Computed values

Compound & Space group & System & Method & Remark & Result \\
\hline
Sr3Mg2Au3Sn & Amm2 & (010) surface, 6.7 Å film & r²SCAN+SOC & - & work function 2.71 eV \\
SrGaAlS4 & P4/nbm, no. 125 & - & DFT-HSE06 & - & lattice parameter a 7.491 Å; cell parameter along the c axis 5.957 Å; crystal density 3.105 g/cc; average nearest-neighbor distance ⟨dNN⟩ 2.388 Å; minimum nearest-neighbour distance 2.251 Å \\
Co3Si (0 0 1) surface & Cmcm, no. 63 & 7.3 Å thin film & DFT-r2SCAN & - & work function 4.74 eV \\
Ca3Al2Ge4 (0 1 0) surface & C2/m, no. 12 & 8.2 Å thin film & DFT-PBEsol & - & work function 3.64 eV \\
ordered TaW0.5Mo0.5 & P4/mmm, no. 123 & - & EAM (force field) & without LO-TO splitting & maximum zone-center phonon frequency (no LO-TO splitting) 209 cm^-1 \\
Fe4Pt3Ni & P4/mmm & (110) surface, 5.6 Å film & DFT-PBEsol & - & surface energy γ 2.53 J m⁻² \\
YCo2In & Pmma & (001) surface, 14.1 Å film & DFT-PBEsol & - & DOS near EF (about ±0.2 eV) 1.320 states/eV per atom; spin polarization P close to the Fermi level -49.26 %; largest atomic spin magnetic moment 1.304 Bohr magnetons \\
Mn2Rh6B & Fm-3m & (111) surface, 4.5 Å film & DFT-r2SCAN & - & surface energy γ 2.14 J m⁻² \\
NaBiZr2O6 & C2/m & neutral Zr vacancy, 30-atom cell, from the pure elements & vdW-DF-C09 & doubtful: it includes the strain energy of another functional's geometry & formation energy 12.36 eV \\
Si7Ge4Sn3 & Cm & neutral Sn vacancy (next to 3 Si and 1 Sn), 42-atom cell, from the pure elements & DFT-HSE06 & doubtful: it includes the strain energy of another functional's geometry & formation energy 3.22 eV \\
BaMg2PtAu & I4mm & neutral Pt-on-Au antisite, 25-atom cell & DFT-PBEsol & - & DOS near EF (about ±0.4 eV) 0.404 states/eV per atom \\
BaSr2Fe2O6 (1 0 1) surface & I4/mmm, no. 139 & 7.6 Å thin film & DFT-PBEsol & not the ground state & DOS near EF (about ±0.2 eV) 0.323 states/eV per atom; spin polarization P close to the Fermi level -71.59 %; largest atomic spin magnetic moment 3.449 Bohr magnetons \\
La3Ag4Sn2Ge2 & C2/m, no. 12 & Al(Sn), 1-in-6 replacement & DFT-r2SCAN & - & DOS near EF (about ±0.4 eV) 0.315 states/eV per atom \\
Hf2NiSi2 & C2/m, no. 12 & - & HSEsol & - & computed energy gap 0.00 eV \\
TaPd2Cu & P4/mmm, no. 123 & - & PBEsol+DMFT & - & maximum long-time d-shell magnetic moment in the paramagnetic phase 0.010 Bohr magnetons; max. d-shell μ_inst 0.731 Bohr magnetons; QP mass enhancement 1.012 \\
Ir & - & (0001) surface slab, roughly 13 angstroms thick & TASK & - & DOS near EF (about ±0.2 eV) 1.084 states/eV per atom \\